DFT results

[rev-vdW-DF2] loss of the I ligand (Al(acac)I* → Al(acac)* + I*) over Al/Ni-terminated NiAl(110), acac: acetylacetonate (remark: this method missed its lab check; the saddle has no imaginary mode on a rigid slab; an earlier saddle may be higher): forward barrier E_a,fwd, referenced to the adsorbed reactant = 0.22 eV
[r2SCAN with HSE06 band edges] hexagonal La2O3 [P-3m1], interstitial Na, with the pure elements as reservoirs (remark: a lower state may be missing; not checked against measurements): defect formation energy at mid-gap = 0.58 eV, energetically most favorable charge state, Fermi level halfway between VBM and CBM = 1 e
[rev-vdW-DF2//r2SCAN+rVV10] single layer of MoS2 in which 11.5 S per nm² have been exchanged for O, lateral cell area of 1.40 nm²: modification-induced vacuum level shift, measured against the potential deep inside the slab = 1.47 eV
[PBEsol ΔSCF on r2SCAN+rVV10 geometries] SiO2 (amorphous, 4.1 surface OH per nm²), Cl atom (bonded to Ga; one of 3 alike) of intact adsorbed GaCl3, 0.69 nm⁻² coverage (remark: its lab check passed, but had no case like this; one small patch, and a learned potential made the glass; the surface is metastable, as it has a lower form): binding energy E_b of the chlorine 2p3/2 level with respect to the vacuum level of the surface without adsorbates (calibrated to one measured line) = 204.67 eV
[ωB97M-V//ωB97X-D3(BJ)] gas-phase protolysis Al(N(CH3)2)3 + HI → Al(N(CH3)2)2I + HN(CH3)2: ΔH of reaction at 298 K = -67.1 kJ mol⁻¹, ΔG_rxn (100 °C, 1 bar) = -81.1 kJ mol⁻¹, ΔG_rxn (200 °C, 1 bar) = -84.8 kJ mol⁻¹, ΔG_rxn (300 °C, 1 bar) = -88.2 kJ mol⁻¹, ΔG_rxn (400 °C, 1 bar) = -91.6 kJ mol⁻¹
[r2SCAN meta-GGA] titanium disilicide (TiSi2) [Fddd, orthorhombic], freestanding [010]-oriented nanowire, 1.32 nm in diameter,, crystal axes a, b, c in increasing length, each repeating unit containing 81 atoms as Ti27Si54 (remark: not checked against measurements; partly reconstructed from the ideal cut): energy per atom relative to the bulk crystal at 0 K = 0.510 eV atom⁻¹, effective surface energy γ_eff at 0 K (excess energy per nominal area) = 1.93 J/m2
[scalar-relativistic ωB97M-V] isolated neutral Ne–Zr atom pair, lowest electronic state found, relative to the separated-atom limit (remark: not checked against measurements): interaction energy at a separation of 0.2 Å = 7646.8 eV, interaction energy at a separation of 0.25 Å = 4786.7 eV, interaction energy at a separation of 0.3 Å = 3127.0 eV, interaction energy at a separation of 0.35 Å = 2129.8 eV, interaction energy at a separation of 0.4 Å = 1509.6 eV, interaction energy at a separation of 0.45 Å = 1107.1 eV
[DFT-LDA] polar orthorhombic (Pca21) HfO2 with Te on 3.12% of the cation sites, stress-free, one quasi-random Hf31TeO64 cell (remark: not checked against measurements): lattice parameter a = 5.193 Å, lattice constant b = 4.986 Å, c-axis length = 5.003 Å
[r2SCAN with half a core hole] In-Ga-Zn oxide (amorphous, 1:3:6 metal atomic ratio), mean spectrum of 32 random O atoms, no defects, spectrum broadened by 1 eV and calibrated in energy to the experimental ZnO peak (remark: such values missed their lab check; a learned potential made the glass): E_onset (O K-edge, σ = 0.25 Mb) = 532.18 eV, E_centroid (O K-edge XAS, 528–548 eV) = 538.94 eV, O K-edge absorption peak energy (single peak) = 537.6 eV
[r2SCAN meta-GGA] bixbyite indium oxide, substitutional Fe on the In site, 6-fold O-coordinated In site, mean distance 2.19 Å, total magnetic moment 4 μB for q = +1 and 5 μB for q = 0 (remark: the host also self-traps holes; from an extrapolated curve; such barriers missed their lab check, and real ones can be far lower): classical hole trapping barrier from configuration-coordinate potential energy curves, defect charge 0 before capture = 0.00 eV, E_b (Marcus), hole capture, q = 0 = 0.01 eV
[DFT (PBEsol)] Pbcn HfO2, epitaxially strained to the (001) plane of the polar phase at 0% biaxial strain, in its own lowest-energy orientation (remark: not checked against measurements): energy difference from the polar Pca2_1 film, E − E_film(Pca2_1) = 78.2 meV per formula unit
[HSE06 hybrid DFT] diamond cubic silicon, Mn interstitial defect, lowest-energy configuration for each charge state (remark: a charge isn't stable at this strain): ΔE_f at +2% biaxial strain in the (001) plane, lowest-energy defect orientation, q = 0 = -109 meV
[r2SCAN+rVV10] adsorbate-free Mo (110) facet, C atom (in CO; bonded to O, and to 3 Mo of the surface) of reacted CO2 (split into O (on Mo) and CO (on Mo)), 0.89 nm⁻² coverage (remark: other products may be lower): C–O bond length = 1.24 Å, smallest r(C–Mo) to a substrate atom = 1.99 Å, C-Mo bond length to surface (max) = 2.68 Å, height above the topmost non-hydrogen atom of the adsorbate-free surface = 1.5 Å
[PBE0-D3(BJ)//ωB97X-D3(BJ)] gaseous BCl(OtBu), name: (tert-butoxo)chloroboron (remark: not checked against measurements): ionization energy without geometry relaxation = 7.95 eV, AIE = 6.17 eV, vertical electron affinity EA_v = 0.17 eV, adiabatic electron affinity (anion is a weakly bound complex of fragments) = 0.98 eV, vertical detachment energy of the anion (weakly bound fragments) = 4.20 eV
[RPBE] hydrogen at the Σ5 (001) twist grain boundary in face-centered cubic rhodium, solute concentration at the boundary of 1 atom/0.72 nm² (remark: the same calculation in r2SCAN missed its lab check): E_seg at the most stable segregation site, relative to an interstitial site in bulk Rh (negative if bound) = -0.23 eV
[transition-state theory on optB88-vdW//r2SCAN+rVV10] bare (0001) face of ruthenium, reaction FC6H4NH2 → C6H5FN* + H* (by N-H scission), 1.01 nm² supercell, gas pressure 10 Pa (remark: r2SCAN+rVV10 missed its lab check on sticking probabilities; with estimated vibrations): log k (base 10, k in s⁻¹) for the surface reaction from the adsorbed state at 250 °C = 5.5